When the reaction O-H* + Hf(NMe2)4 → O-Hf(NMe2)3* + HNMe2 (Hf(NMe2)4 = tetrakis(dimethylamido)hafnium) at a full inhibitor layer of butyl(dimethylamino)dimethylsilane (bound by SiMe2(nBu)(NMe2) + H* → SiC6H15* + C2H7N; 2.1 per nm²), less one molecule per cell, on amorphous SiO2 with 4.1 OH per nm² (1.45 nm² cell, gas at 10 Pa) is calculated with transition-state theory on r2SCAN+rVV10 (remark: not checked against measurements; from a constrained structure, not a true saddle; one patch of a glass that a learned potential made; the slab has a lower form; with estimated vibrations), the log10 of the net rate per site in s⁻¹, ignoring competing reactions (150 °C) is 4.1, the log10 of the net rate per site in s⁻¹, ignoring competing reactions (250 °C) is 3.5 and the log10 of the net rate per site in s⁻¹, ignoring competing reactions (350 °C) is 2.3.
We ran transition-state theory on r2SCAN+rVV10 on the reaction SiMe2Cl2 → C2H5Cl2Si* + H* (by C-H scission; SiMe2Cl2 = dichlorodimethylsilane) on clean Ru(0001) (1.01 nm² slab cell, gas phase at 10 Pa) (remark: this method missed its lab check on sticking probabilities; assumes that the H is carried off) and found that its log10 of the net rate per site in s⁻¹, ignoring competing reactions (150 °C) is 4.3, its log10 of the net rate per site in s⁻¹, ignoring competing reactions (250 °C) is 4.2, its log10 of the net rate per site in s⁻¹, ignoring competing reactions (350 °C) is 3.8 and its log10 of the net rate per site in s⁻¹, ignoring competing reactions (450 °C) is 3.4.